At the HSE06 on r2SCAN geometries level, a Zn atom (bonded to 4 O; 2.73 Å from the defect) at interstitial H (charge +1; as a hydroxyl; nearest metals In at 2.6 Å, Zn at 2.7 Å, Zn at 2.7 Å, Zn at 2.7 Å and Ga at 3.3 Å) in a-InGaZnO4 at a low density of 5.24 g/cm³ (remark: such values missed their lab check; a learned potential made the glass) shows a ⁶⁷Zn NMR quadrupolar coupling parameter C_Q of 32.7 MHz. According to DFT-r2SCAN, a Zn atom (bonded to 4 O; to 5 O without the defect; 3.99 Å from the defect) at an O vacancy holding two H (charge 0; as two H on metals; the missing O was bonded to 2 In and 2 Zn; nearest metals Zn at 2.1 Å, Zn at 2.2 Å, In at 2.2 Å, In at 2.5 Å and Zn at 3.5 Å) in amorphous In-Ga-Zn-O (In:Ga:Zn = 1:1:2) (remark: such values missed their lab check; a learned potential made the glass) has a ⁶⁷Zn NMR quadrupolar coupling parameter C_Q of -18.3 MHz and an asymmetry ηQ of the quadrupole coupling tensor of 0.51. According to r2SCAN with semicore states, a Zn atom (bonded to 4 O at 1.90 to 2.02 Å) in amorphous Ga-Zn oxide (Ga:Zn = 1:5) (defect-free, quenched sample 2) (remark: such values missed their lab check; a learned potential made the glass) has a ⁶⁷Zn NMR quadrupolar coupling parameter C_Q of -13.9 MHz. At the HSE06 on r2SCAN geometries level, a Zn atom (bonded to 5 O at 1.98 to 2.32 Å) in amorphous In-Zn oxide (In:Zn = 1:1) (defect-free, quenched sample 1) (remark: such values missed their lab check; a learned potential made the glass) shows a ⁶⁷Zn NMR quadrupolar coupling parameter C_Q of 34.7 MHz. According to HSE06 on r2SCAN geometries, a Zn atom (bonded to 4 O at 1.91 to 2.11 Å) (the lower in coupling of 2 such) in amorphous In-Zn-O with In:Zn = 1:5 (quenched sample no. 2, free of defects) (remark: such values missed their lab check; a learned potential made the glass) has a ⁶⁷Zn NMR quadrupolar coupling parameter C_Q of -19.8 MHz. At the HSE06 on r2SCAN geometries level, a Zn atom (bonded to 4 O; 2.53 Å from the defect) at interstitial H (charge +1; as a hydroxyl; nearest metals In at 2.5 Å, Zn at 2.5 Å, Zn at 2.5 Å, Zn at 2.7 Å and In at 2.8 Å) in amorphous In-Ga-Zn-O (In:Ga:Zn = 1:1:4) (remark: such values missed their lab check; a learned potential made the glass; includes a lasting rearrangement of the glass) shows a ⁶⁷Zn NMR quadrupolar coupling parameter C_Q of -26.9 MHz. According to DFT-r2SCAN, a Zn atom (neighbours O at 1.91, 1.94, 1.96 and 1.98 Å; nearest metal Zn at 2.91 Å; 2.41 Å from the defect) at interstitial H (charge +1; as a hydroxyl; nearest metals Zn at 2.4 Å, Zn at 2.4 Å, Zn at 2.5 Å, Zn at 2.9 Å and Zn at 2.9 Å) in amorphous In-Zn-O with In:Zn = 1:3 (remark: such values missed their lab check; a learned potential made the glass) has a ⁶⁷Zn NMR quadrupolar coupling parameter C_Q of 7.5 MHz and an asymmetry ηQ of the quadrupole coupling tensor of 0.38. According to r2SCAN with semicore states, a Zn atom (bonded to 4 O at 1.89 to 2.09 Å) in amorphous In-Ga-Zn-O (In:Ga:Zn = 5:1:6) (quenched sample no. 3, free of defects) (remark: such values missed their lab check; a learned potential made the glass) has a ⁶⁷Zn NMR quadrupolar coupling parameter C_Q of 20.9 MHz. At the LAK on r2SCAN geometries level, a Zn atom (with a share of the trapped electrons; neighbours O at 1.98, 1.99 and 2.02 Å; nearest metal Ga at 2.36 Å; 4.23 Å from the defect) at an O vacancy holding one H (charge -1; as H on metal; the missing O was bonded to 2 In, 1 Ga and 1 Zn; nearest metals Ga at 1.8 Å, In at 1.9 Å, Zn at 2.6 Å, In at 3.0 Å and Ga at 3.6 Å) in amorphous In-Ga-Zn oxide (In:Ga:Zn = 1:3:2) (remark: such values missed their lab check; a learned potential made the glass; it may ionize in a larger cell; metals trap two of the electrons, and in HSE06 such forms are almost never as stable as charge +1) shows a ⁶⁷Zn NMR quadrupolar coupling parameter C_Q of 12.3 MHz and an asymmetry ηQ of the quadrupole coupling tensor of 0.47.